In2Si2P3Br3, sheet | DFT-LDA (remark: doubtful) | E_vac − E_VBM: 5.9 eV
SnHfSSe3, 2D form | HSE | E_vac − E_VBM: 6.5 eV
tin(IV) oxide (SnO2), 2D form | GGA-PBEsol | E_vac − E_VBM: 8.4 eV
WMoO6, sheet | TASK (remark: doubtful) | E_vac − E_VBM: 8.7 eV
cadmium dibromide (CdBr2), 2D form | DFT-LDA | E_vac − E_VBM: 7.4 eV
SnPbSe2, sheet | GGA-PBEsol (remark: doubtful) | E_vac − E_VBM: 5.5 eV
MoSSe, sheet | optB88-vdW (remark: doubtful) | E_vac − E_VBM: 6.3 eV
Hf3S4Se2, 2D form | GGA-PBEsol | E_vac − E_VBM: 5.8 eV